First-principles data

* cubic Mn₃B₇O₁₃I boracite: r2SCAN+U linear pressure coefficient of Eg -27.3 meV/GPa, calculated derivative of the band gap with respect to ln V 4.36 eV, relative change in magnetic moment per unit volumetric strain, (dM/M)/(dV/V) 0.05, K 160 GPa
* chalcopyrite copper aluminum selenide (I4̄2d): DFT (r2SCAN) linear pressure coefficient of Eg 74.3 meV/GPa, calculated derivative of the band gap with respect to ln V -5.35 eV, calculated aV (lowest direct gap) -5.35 eV, K 72.1 GPa; vs experimental value: bulk modulus 84 GPa (chalcopyrite)
* Sr₃ZnPtO₆ (R3̄c): DFT (r2SCAN) linear pressure coefficient of Eg 15.7 meV/GPa, calculated derivative of the band gap with respect to ln V -1.90 eV, calculated aV (lowest direct gap) -2.18 eV, K 121 GPa
* CsWO₂F₃ (Imma): DFT (r2SCAN) linear pressure coefficient of Eg 20.6 meV/GPa, calculated derivative of the band gap with respect to ln V -0.45 eV, calculated aV (lowest direct gap) -0.51 eV, K 21.9 GPa
* BaCaZnTe₃ (Cmcm): r2SCAN+rVV10 linear pressure coefficient of Eg -84.2 meV/GPa, calculated derivative of the band gap with respect to ln V 2.60 eV, calculated aV (lowest direct gap) 1.50 eV, K 30.9 GPa
* C₆H₆CoN₈O₄ (C2/c): r2SCAN+rVV10 linear pressure coefficient of Eg -33.0 meV/GPa, calculated derivative of the band gap with respect to ln V 0.84 eV, calculated aV (lowest direct gap) 0.54 eV, relative change in magnetic moment per unit volumetric strain, (dM/M)/(dV/V) -0.02, K 25.6 GPa
* InSbSe (Pm): r2SCAN+rVV10 linear pressure coefficient of Eg 38.5 meV/GPa, calculated derivative of the band gap with respect to ln V -0.76 eV, calculated aV (lowest direct gap) -0.34 eV, K 19.8 GPa
* MgHgCd2S4 (I-42m): r2SCAN+rVV10 linear pressure coefficient of Eg 42.4 meV/GPa, calculated derivative of the band gap with respect to ln V -2.63 eV, calculated aV (lowest direct gap) -2.63 eV, K 62.1 GPa
* MnTe2S6 (C2/m): r2SCAN+rVV10 linear pressure coefficient of Eg -52.2 meV/GPa, calculated derivative of the band gap with respect to ln V 1.24 eV, calculated aV (lowest direct gap) 0.91 eV, relative change in magnetic moment per unit volumetric strain, (dM/M)/(dV/V) 0.22, K 23.7 GPa
* Rb₂MgHgF₆ (Fm3̄m): DFT (r2SCAN) linear pressure coefficient of Eg 40.7 meV/GPa, calculated derivative of the band gap with respect to ln V -2.77 eV, calculated aV (lowest direct gap) -2.77 eV, K 68.0 GPa
* AgPtPS₂ (Cmc2₁): DFT (r2SCAN) linear pressure coefficient of Eg 7.6 meV/GPa, calculated derivative of the band gap with respect to ln V -0.83 eV, calculated aV (lowest direct gap) -1.40 eV, K 109 GPa
* CsNdTe2 (R-3m): r2SCAN+rVV10 (remark: 4f levels left out) linear pressure coefficient of Eg -86.8 meV/GPa, calculated derivative of the band gap with respect to ln V 2.55 eV, calculated aV (lowest direct gap) 2.55 eV, K 29.3 GPa
* alpha-CdSO4 (Pmn21): DFT (r2SCAN) linear pressure coefficient of Eg 53.8 meV/GPa, calculated derivative of the band gap with respect to ln V -3.41 eV, calculated aV (lowest direct gap) -5.95 eV, K 63.3 GPa
* Al₂(B₃O₇)(OH) (Pnma): DFT (r2SCAN) linear pressure coefficient of Eg 49.9 meV/GPa, calculated derivative of the band gap with respect to ln V -1.36 eV, calculated aV (lowest direct gap) -1.75 eV, K 27.3 GPa
* In3GaF6 (Fm-3m): DFT (r2SCAN) linear pressure coefficient of Eg -99.1 meV/GPa, calculated derivative of the band gap with respect to ln V 4.45 eV, calculated aV (lowest direct gap) 4.45 eV, K 44.9 GPa
* SrVSeO₆ (P3̄1c): DFT (r2SCAN) linear pressure coefficient of Eg 0.8 meV/GPa, calculated derivative of the band gap with respect to ln V -0.09 eV, calculated aV (lowest direct gap) -0.16 eV, relative change in magnetic moment per unit volumetric strain, (dM/M)/(dV/V) 0.15, K 102 GPa
* Ag₂ZnF₅ (Cc): DFT (r2SCAN) linear pressure coefficient of Eg -7.5 meV/GPa, calculated derivative of the band gap with respect to ln V 0.44 eV, calculated aV (lowest direct gap) 0.86 eV, relative change in magnetic moment per unit volumetric strain, (dM/M)/(dV/V) 0.00, K 58.6 GPa
* Ba2SrSn2O7 (I4/mmm): DFT (r2SCAN) linear pressure coefficient of Eg 77.3 meV/GPa, calculated derivative of the band gap with respect to ln V -9.85 eV, calculated aV (lowest direct gap) -9.75 eV, K 127 GPa
* K₂Ag₄Se₃ (C2/m): DFT (r2SCAN) linear pressure coefficient of Eg -0.1 meV/GPa, calculated derivative of the band gap with respect to ln V 0.00 eV, calculated aV (lowest direct gap) 0.00 eV, K 32.3 GPa
* Zn3BeSe4 (P-43m): DFT (r2SCAN) linear pressure coefficient of Eg 72.8 meV/GPa, calculated derivative of the band gap with respect to ln V -4.99 eV, calculated aV (lowest direct gap) -4.99 eV, K 68.5 GPa
* Lu₆IrO₁₂ (R3̄): DFT (r2SCAN) linear pressure coefficient of Eg -11.6 meV/GPa, calculated derivative of the band gap with respect to ln V 1.91 eV, calculated aV (lowest direct gap) 1.88 eV, relative change in magnetic moment per unit volumetric strain, (dM/M)/(dV/V) 0.16, K 165 GPa
* FeSb2Se4 (C2/m): r2SCAN+rVV10 linear pressure coefficient of Eg -15.1 meV/GPa, calculated derivative of the band gap with respect to ln V 0.41 eV, calculated aV (lowest direct gap) 1.09 eV, relative change in magnetic moment per unit volumetric strain, (dM/M)/(dV/V) 0.11, K 26.9 GPa
* Ba₂WF₈ (C2/m): r2SCAN+U linear pressure coefficient of Eg -6.3 meV/GPa, calculated derivative of the band gap with respect to ln V 0.31 eV, calculated aV (lowest direct gap) -0.19 eV, relative change in magnetic moment per unit volumetric strain, (dM/M)/(dV/V) 0.02, K 49.0 GPa
* BaZnO2 (Pna21): DFT (r2SCAN) linear pressure coefficient of Eg 27.0 meV/GPa, calculated derivative of the band gap with respect to ln V -2.21 eV, calculated aV (lowest direct gap) -1.75 eV, K 81.8 GPa
* CuNb₂O₆ (copper(II) niobate) (P1̄): DFT (r2SCAN) linear pressure coefficient of Eg -5.4 meV/GPa, calculated derivative of the band gap with respect to ln V 0.51 eV, calculated aV (lowest direct gap) -0.04 eV, relative change in magnetic moment per unit volumetric strain, (dM/M)/(dV/V) 0.08, K 95.4 GPa
* CsKNaBi (P3̄m1): r2SCAN+rVV10 linear pressure coefficient of Eg 134 meV/GPa, calculated derivative of the band gap with respect to ln V -1.73 eV, calculated aV (lowest direct gap) -1.73 eV, K 12.9 GPa
* MgAl₄S₇ (Pmn2₁): DFT (r2SCAN) linear pressure coefficient of Eg -1.3 meV/GPa, calculated derivative of the band gap with respect to ln V 0.03 eV, calculated aV (lowest direct gap) 0.13 eV, K 26.8 GPa
* PbF2 (Fm-3m): DFT (r2SCAN) linear pressure coefficient of Eg -4.8 meV/GPa, calculated derivative of the band gap with respect to ln V 0.37 eV, calculated aV (lowest direct gap) 0.25 eV, K 77.3 GPa; vs experimental value: bulk modulus 63 GPa (cubic, 296 K, adiabatic)
* CsTeF₅ (caesium pentafluorotellurate(IV)) (Pnma): DFT (r2SCAN) linear pressure coefficient of Eg -48.7 meV/GPa, calculated derivative of the band gap with respect to ln V 0.60 eV, calculated aV (lowest direct gap) 0.60 eV, K 12.3 GPa
* Tm₂MgSe₄ spinel: r2SCAN+rVV10 (remark: 4f levels left out) linear pressure coefficient of Eg -26.0 meV/GPa, calculated derivative of the band gap with respect to ln V 1.59 eV, calculated aV (lowest direct gap) 1.59 eV, K 61.3 GPa
* MnC₄N₆ (Mn(dca)2) (P4₂/mnm): DFT (r2SCAN) linear pressure coefficient of Eg -212 meV/GPa, calculated derivative of the band gap with respect to ln V 3.72 eV, calculated aV (lowest direct gap) 2.73 eV, relative change in magnetic moment per unit volumetric strain, (dM/M)/(dV/V) 0.03, K 17.5 GPa
* Ag₂Sb₂S₅ (P1̄): DFT (r2SCAN) linear pressure coefficient of Eg -22.6 meV/GPa, calculated derivative of the band gap with respect to ln V 0.47 eV, calculated aV (lowest direct gap) -0.03 eV, K 20.7 GPa